Simulation summary

## formation of SiCl* and H* from SiHCl* on the Co/Si-terminated CoSi(100) slab at an initial coverage of 13.7 Si* per nm², surface cell area 1.17 nm²
r2SCAN+rVV10//rev-vdW-DF2 results
remark: not checked against measurements; the surface itself rearranges; the slab's lower magnetic state isn't used
energy change of the surface reaction, each species adsorbed on its own: -0.69 eV

## Mo(110) with 0.9 Cl per nm² on its terrace, etch step *MoOCl + *Cl → MoOCl2(g) (the Mo is an adatom, and takes Cl from the terrace), 1.12 nm² cell
r2SCAN+rVV10 results
remark: not checked against measurements
E_rxn to the adsorbed product (lowest-energy configuration found): 0.62 eV

## reaction Al(N(CH₃)₂)3Br* → Al(N(CH₃)₂)2Br* + N(CH₃)₂* on Al-terminated D023-ZrAl₃(110)
rev-vdW-DF2 results
remark: this method puts whole depositions too far uphill
energy change of the surface reaction, each species adsorbed on its own: -1.27 eV

## the reaction Hf(NH2)I3* → Hf(NH)I3* + H* on Hf/N-terminated HfN(100)
RPBE//rev-vdW-DF2 results
remark: this method puts whole depositions too far uphill
energy change of the surface reaction, each species adsorbed on its own: -0.41 eV

## β-Si₃N₄(0001) surface with 6.0 NH₂/nm² and 6.0 NH/nm², reaction Ta-N-H* + Ti(NMe2)4 → Ta-N-Ti(NMe2)3* + HNMe2 (next cycle's ligand exchange; following N-H* + TaCl5 → N-TaCl4* + HCl and then N-TaCl4* + NH3 → N-TaCl3(NH2)* + HCl and then N-TaCl3(NH2)* + NH3 → N-TaCl2(NH2)2* + HCl and then N-TaCl2(NH2)2* + NH3 → N-TaCl(NH2)3* + HCl and then N-TaCl(NH2)3* + NH3 → N-Ta(NH2)4* + HCl; the grafted Ta is bonded to one NH of the surface), 1.50 nm² supercell
HSE06-D3(BJ)//r2SCAN+rVV10 with a ωB97M-V cluster correction results
remark: not checked against measurements; other bonds change too
E_rxn (non-interacting reactants to non-interacting products): -0.45 eV
pre-desorption reaction energy E_rxn (vs. separated reactants): -1.23 eV
desorption energy E_des of the gaseous product: 0.78 eV

## the reaction AlCl2I* → AlCl2* + I* on Al/Cu-terminated η2-CuAl(001) (axes b < c < a)
rev-vdW-DF2 results
remark: this method puts whole depositions too far uphill
energy change of the surface reaction, each species adsorbed on its own: -0.01 eV

## (0001) surface of α-Al₂O₃, hydroxylated with 15.3 bridging OH per nm², reaction O-GaMe2* + H2O → O-GaMe(OH)* + CH4 (co-reactant's ligand exchange; following O-H* + GaMe3 → O-GaMe2* + CH4; the grafted Ga is bonded to one O and one OH of the surface), 1.37 nm² supercell
RPBE//r2SCAN+rVV10 results
remark: not checked against measurements
E_rxn (non-interacting reactants to non-interacting products): -0.83 eV
energy of the separated products relative to the separated reactants for the best site identified: -1.11 eV
pre-desorption reaction energy E_rxn (vs. separated reactants): -0.71 eV
desorption energy E_des of the gaseous product: -0.12 eV

## organosilicate glass (SiCOH) with CH2 as a quarter of its bridges (modelled as Si32C16O48H32), reaction Si-O + CH3OH → Si-OCH3 + H-O of one molecule with one Si-O bond, mean over 3 typical bonds
rev-vdW-DF2 on r2SCAN+rVV10 geometries results
remark: the same calculation in r2SCAN+rVV10 missed its lab check on reaction energies; the glass is a bond-switching model
reaction energy relative to the gas-phase molecule and the pristine glass (negative = exothermic): 1.05 eV

## NH₂NH* → NH₂* + NH* on Ir(100)
optB88-vdW//rev-vdW-DF2 results
remark: not checked against measurements
energy change of the surface reaction, each species adsorbed on its own: -1.54 eV

## hydroxylated α-cristobalite SiO₂(101) with 4.9 single silanols per nm², reaction O-SiH2(NEt2)* + O3 → O-SiH2(NEtCHMe-OOOH)* (oxidant's insertion; following O-H* + SiH2(NEt2)2 → O-SiH2(NEt2)* + HNEt2; the grafted Si is bonded to one O of the surface), 1.63 nm² surface cell
rev-vdW-DF2//r2SCAN+rVV10 results
remark: not checked against measurements; other bonds change too
energy change on going from the separated reactants to the product: -1.90 eV

## CH₃OH* → CH₃O* + H* on Ru(0001) with 1.3 2,4-dimethylpentadienyl ligands per nm² preadsorbed, 1.59 nm² cell, dmpd: 2,4-dimethylpentadienyl
optB88-vdW//rev-vdW-DF2 results
remark: not checked against measurements
energy change of the surface reaction, each species adsorbed on its own: -0.58 eV

## reaction Al(CH3CH(CH2)CH3)2Cl* → Al(CH3CH(CH2)CH3)2* + Cl* on Al/Cu-terminated θ-CuAl2(101)
r2SCAN+rVV10//rev-vdW-DF2 results
remark: this method puts whole depositions too far uphill
energy change of the surface reaction, each species adsorbed on its own: -0.02 eV

## wurtzite-phase ZnO (101̄0) surface without adsorbates, etch step SOCl2(g) → Cl (on 2 Zn) + SOCl (on 1 O and 1 Zn), with the surface's Zn-O formed, and Zn-O parted (SOCl2 breaking its S-Cl bond), 1.34 nm² surface cell
rev-vdW-DF2//r2SCAN+rVV10 results
remark: not checked against measurements; a lower product lies off this path
E_rxn (product minus isolated reactants): -2.58 eV

## Ge(100)-(2×1), with one H on each dimer atom, etch step (*Ge)GeBr3 + Br(g) → *Ge• + GeBr4(g) (Br• breaking the last Ge-Ge back bond; once the site has reacted with 2 HBr), 1.28 nm² cell
r2SCAN+rVV10 results
remark: not checked against measurements; its electronic state is in doubt; without the halogen atom's spin-orbit coupling
energy of the adsorbed product state with respect to the separated reactants: -1.43 eV

## Si(100)-(2×1) slab, one OH plus one H per dimer, every OH on the same row side, etch step (*Si)2(*SiH)Si(OH) + HBr(g) → (*Si)2SiBr(OH) + *SiH2 (HBr breaking the Si-Si dimer bond), 1.18 nm² surface cell
rev-vdW-DF2//r2SCAN+rVV10 results
remark: not checked against measurements; the surface is metastable, as it has a lower form
energy change from the separated reactants to the product: -0.93 eV

## unpassivated clean GaSb(110) surface, reaction Te (adatom) + Sb (top layer) → Te (top layer) + Sb (adatom) (an adatom's exchange into the top layer), 1.58 nm² surface cell
rev-vdW-DF2//r2SCAN+rVV10 results
remark: not checked against measurements
energy of the products relative to the reactants: -0.33 eV

## reaction Mo(C₆H₆)* → Mo* + C₆H₆* on Si-terminated Mo₅Si₃(110)
r2SCAN+rVV10//rev-vdW-DF2 results
remark: this method puts whole depositions too far uphill
energy change of the surface reaction, each species adsorbed on its own: 2.55 eV

## Si₅₂N₅₆H₁₆ supercell representing Si-rich amorphous SiN:H with 13 at% H, reaction Si-H + H2 → Si-H + H2 of one molecule with one Si-H bond, at one 1.5 Å bond picked for a low transition state, with the attacked Si bonded to 1 H, 1 N and 2 Si, and the leaving H to 1 Si
r2SCAN on r2SCAN+rVV10 geometries results
remark: the same calculation in r2SCAN+rVV10 missed its lab check on reaction energies; the glass is a bond-switching model; an exchange, so it measures only a rearrangement of the glass; the search may have missed a lower form
reaction energy (relative to the gas-phase molecule and pristine glass, by-product in the gas phase, negative if exothermic): 0.00 eV

## the reaction SiI3OCH3* → SiI2OCH3* + I* on Si-terminated NbSi2(10-12)
RPBE//rev-vdW-DF2 results
remark: not checked against measurements
energy change of the surface reaction, each species adsorbed on its own: -1.29 eV

## bare ZnS(110) of the F4̄3m zinc-blende polymorph, etch step *SH + *SH → *S + H2S(g) (H2S forming from SH and a neighbouring SH; once the site has reacted with 2 HF), 1.22 nm² surface cell
HSE06-D3(BJ)//r2SCAN+rVV10 results
remark: not checked against measurements; the initial surface has a lower form; the initial surface may have a lower form
ΔE_rxn including desorption of the products: 0.14 eV
surface reaction energy before product desorption: -0.66 eV

## the reaction Sc(cyclo[C(CH2)CHCHCHCH])(MeCp)* → Sc(MeCp)* + cyclo[C(CH2)CHCHCHCH]* on Sc/Si-terminated ScSi(010) (axes c < a < b)
rev-vdW-DF2 results
remark: this method puts whole depositions too far uphill
energy change of the surface reaction, each species adsorbed on its own: 0.82 eV

## silicon (amorphous, hydrogenated, 10 at.% H, cell formula H₁₂Si₁₀₈), reaction Si-H + HBr → Si-Br + H2 of one molecule with one Si-H bond, typical single bond, r = 1.5 Å, attacked Si (2 H, 2 Si), leaving H (1 Si)
r2SCAN+rVV10 results
remark: this method missed its lab check on reaction energies; a learned potential made the glass; some cells of the glass have a lower form; the molecule splits at another bond first
reaction energy (relative to the gas-phase molecule and pristine glass, by-product in the gas phase, negative if exothermic): -0.26 eV

## CHCHCCHCHCHCO* → CHCHCHCCHCH* + CO* on Rh(100)
rev-vdW-DF2 results
remark: not checked against measurements
energy change of the surface reaction, each species adsorbed on its own: -0.27 eV

## unpassivated clean AlAs(110) surface, reaction Mg (adatom) + Al (top layer) → Mg (top layer) + Al (adatom) (an adatom's exchange into the top layer), 1.36 nm² surface cell
HSE06-D3(BJ)//r2SCAN+rVV10 results
remark: not checked against measurements
energy of the products relative to the reactants: 0.14 eV